EuPSe3 (space group #14) was studied in DFT-PBE, where its maximum on-site magnetic moment equals 6.83 Bohr magnetons, its volume magnetization μ0M equals 0.61 T and its energy change from FM to the most stable non-FM ordering equals 0.0 meV per magnetic atom. Within DFT-r2SCAN, TiMn6Ge6 (space group #191) is found to have a maximum on-site magnetic moment of 2.43 Bohr magnetons, a volume magnetization μ0M of 0.84 T, an abs(P(EF)) of 14 % and an energy change from FM to the most stable non-FM ordering of 4 meV per magnetic atom.